[rev-vdW-DF2] N(CH3)2 adsorbed on silicon-terminated C54-TiSi2(111) after deposition of 8.8 at./nm² of silicon, 1.82 nm² cell (remark: this method missed its lab check on clean surfaces; the surface itself rearranges; the search may have missed a lower arrangement of the layer): ΔEf (vs. CH4(g), NH3(g), H2(g)) = 1.01 eV
[HISS] self-trapped-hole peroxide state (q = +2) in a-In-Ga-Zn-O with In:Ga:Zn = 2:1:3, mean over sites at the top of the valence band, Fermi level at the conduction band minimum, against the perfect film (remark: a learned potential made the glass; not checked against measurements, and a related check on crystals missed): defect formation energy, q = +2 = 3.77 eV